Calculated properties

With HSE06, we obtain for missing O atom near the interface of amorphous La2O3 with amorphous HfO2 (0.5 Å into the amorphous HfO2 from interface 1, total charge +1, reaction: H in the O vacancy → the vacancy + H on a nearby anion) (remark: one path at one site in one model; not checked against measurements) a reaction energy of 2.65 eV.

Calculations on gaseous Ir(EtCp)(CO) (name: carbonyl(ethylcyclopentadienyl)iridium) with binary-encounter-Bethe (BEB) theory on G0W0 levels//ωB97X-D3(BJ) (remark: not checked against measurements; a ground state's spin is unsure) yield a peak electron-impact total ionization cross section (TICS) of 28.2 Å² and an electron energy at the ionization cross section maximum of 73 eV.

With r2SCAN, we obtain for an O atom (bonded to 3 In; 2.52 Å from the defect) at an O vacancy holding two H (charge 0; as two H on metals; the missing O was bonded to 3 In; nearest metals In at 2.2 Å, In at 2.3 Å, In at 2.4 Å, In at 3.2 Å and In at 3.2 Å) in In2O3 in the amorphous phase (remark: not checked against measurements; a learned potential made the glass; with the core hole its sign may differ) an initial-state chemical shift of the O 1s binding energy from its mean in the defect-free film of -0.16 eV and an initial-state contribution to the O 1s binding energy shift, referenced to the same atom with no defect present of -0.11 eV.

Calculations on an O atom (bonded to 2 Ga and 1 Zn; to 1 In, 2 Ga and 1 Zn without the defect; 3.20 Å from the defect) at interstitial H (charge +1; as a hydroxyl; nearest metals Ga at 2.6 Å, In at 2.7 Å, In at 2.7 Å, Ga at 3.0 Å and Zn at 3.4 Å) in amorphous InGaZnO4 with r2SCAN (remark: not checked against measurements; a learned potential made the glass; includes a lasting rearrangement of the glass; without the cell's charged background, about 0.2 eV higher per unit of positive charge; with the core hole its sign may differ) yield an initial-state chemical shift of the O 1s binding energy from its mean in the defect-free film of 0.23 eV and an initial-state contribution to the O 1s binding energy shift, referenced to the same atom with no defect present of -0.59 eV.

Calculations on Te on the Se site (TeSe) in zinc selenide (each chemical potential set to the energy per atom of the pure element) with r2SCAN with HSE06 band edges (remark: not checked against measurements) yield an energy of defect formation with the Fermi level at the gap centre of 0.75 eV and an energetically most favorable charge state, Fermi level halfway between VBM and CBM of 0.00 e.

Calculations on the reaction Y* + 3 F* + 2 SiBr4(g) → Y vacancy + YFBr2(g) + 2 SiFBr3(g) at a top Y atom (originally bonded to 8 F) on YF3 surface with (010) orientation (1.66 nm² supercell) with r2SCAN+rVV10 (remark: this method missed its lab check on which materials etch) yield a ΔE_overall per atom removed of 5.40 eV.

With optB86b-vdW on r2SCAN geometries, we obtain for vacancy-assisted Au migration in nickel disilicide (Fm-3m) (substituting for Si, as a complex with a vacant Si site) (remark: not checked against measurements; activation energies built on it missed their lab check) a migration barrier in all three dimensions of 1.19 eV and a highest saddle-point energy for solute jumps, relative to the most stable solute–vacancy pair of 1.19 eV.

Calculations on the gas-phase dissociative electron attachment e⁻ + ScH(tBu)2 → Sc(tBu)2 + H⁻ with PBE0-D3(BJ)//ωB97X-D3(BJ) (remark: not checked against measurements) yield a thermodynamic threshold (T = 0 K) of 2.51 eV.

With r2SCAN molecular dynamics, we obtain for the recoil ejection of Cl from the surface of initially bare Si(100), with buckled dimers (p(2×2)), then modified (added Cl: 8.5 per nm²) (kick along the outward normal to the Cl atom, which has 1 Cl-Si bond to the surface and is outermost, 1.18 nm² cell at 0 K) (remark: this method missed its lab check on differences between elements' cohesive energies; may be off, as the trajectory didn't conserve energy well) a threshold kick energy for the Cl to escape as Cl3Si of 4.30 eV.

Calculations on Sn on the La site (SnLa) in hexagonal lanthanum oxide (charge -2, spin 1/2, about C1 symmetry, nucleus: Sn with 3 O at 2.27 to 2.31 Å, part of the defect and with the most spin) with r2SCAN on HSE06 geometries (remark: this charge is never the stable one; the isotropic part lacks core polarization) yield an a_iso(¹¹⁹Sn) of 1349 MHz and an anisotropic ¹¹⁹Sn hyperfine coupling constant b (A∥ = a + 2b) of -398 MHz.

Calculations on the pre-reaction complex of the gas-phase ligand exchange RhCl3 + SiH2Cl2 → RhHCl2 + SiHCl3 (spin multiplicity 1) with r2SCAN-D4//ωB97X-D3(BJ) (remark: not checked against measurements; a ground state's spin is unsure) yield a relative enthalpy at 298 K (vs. separated reactants) of -79.0 kJ mol⁻¹.

With DD-PBE0 on HSE06 geometries, we obtain for the Sr-Ta pair (SrZr–TaZr) in monoclinic zirconia (charge -2, spin 1/2, about C1 symmetry, nucleus: Sr with 7 O at 2.29 to 2.48 Å, part of the defect, 3.36 Å from the atom with the most spin) an electric quadrupole coupling constant of strontium-87 of 41.2 MHz and a ∫(ρ↑ − ρ↓) dV over the atom's Voronoi cell of 0.001 electrons.